## Pt$_{2}$GeSi (space group P2$_{1}$/m)
PBE results
lattice constant a: 5.728 Å
lattice constant b: 3.672 Å
lattice constant c: 6.127 Å
density: 12.65 g/cm³
mean distance to the nearest neighbour: 2.457 Å
β of the conventional cell: 90.32 °

## NiAs-type platinum monobismuthide
PBEsol results
lattice constant a: 4.363 Å
lattice constant c: 5.483 Å
density: 14.84 g/cm³
mean distance to the nearest neighbour: 2.805 Å
shortest distance between two atoms: 2.742 Å
experiment: a = 4.31, c = 5.49 Å (NiAs type)

## MnP-type molybdenum monoarsenide
PBE results
lattice constant a: 6.051 Å
lattice constant b: 3.381 Å
lattice constant c: 6.433 Å
density: 8.623 g/cm³
mean distance to the nearest neighbour: 2.550 Å
shortest distance between two atoms: 2.550 Å

## SrHg, (110) film, ca. 8 Å thick
PBE results
lattice constant a: 4.005 Å
lattice constant b: 5.664 Å
mean distance to the nearest neighbour: 3.428 Å
height between the outermost atoms: 5.704 Å

## AlGaN$_{2}$ (space group P3m1)
r2SCAN results
lattice constant a: 3.145 Å
lattice constant c: 5.096 Å

## Ga3Al3N4As2 (space group P1)
PBE results
lattice constant a: 3.438 Å
lattice constant b: 5.680 Å
lattice constant c: 9.123 Å

## NaSn$_{2}$As$_{2}$ (space group C2/m)
PBE results
lattice constant a: 7.044 Å
lattice constant b: 4.072 Å
lattice constant c: 9.641 Å
density: 5.083 g/cm³
mean distance to the nearest neighbour: 2.800 Å
mean distance from Na to its 6 nearest neighbours: 3.122 Å

## AgCuAl6 (space group Pmmm)
PBE results
lattice constant a: 2.848 Å
lattice constant b: 5.716 Å
lattice constant c: 7.832 Å

## Ga$_{4}$Al$_{3}$PAs$_{6}$ (space group R3m), $\mathrm{Ge_{Ga}}$ defect (site 1 of 4), dopant: Ge, 8.33%
PBEsol results
lattice constant a: 4.000 Å
lattice constant c: 68.27 Å
mean distance from the doped site to its 4 nearest neighbours: 2.483 Å
change in volume per atom: 0.422 %

## In2AlAs3 (space group P3m1)
PBE results
lattice constant a: 4.266 Å
lattice constant c: 10.46 Å
density: 4.848 g/cm³
mean distance to the nearest neighbour: 2.574 Å
shortest distance between two atoms: 2.476 Å

## silicon(IV) oxide (space group C2)
PBEsol results
lattice constant a: 6.858 Å
lattice constant b: 7.670 Å
lattice constant c: 6.772 Å

## ZnMn$_{2}$Se$_{4}$ (space group I4$_{1}$/amd), $\mathrm{Mg_{Zn}}$ defect, 1 of 4 replaced
PBE results
lattice constant a: 7.597 Å
lattice constant c: 10.71 Å
mean distance from the doped site to its 4 nearest neighbours: 2.561 Å
change in volume per atom: 1.340 %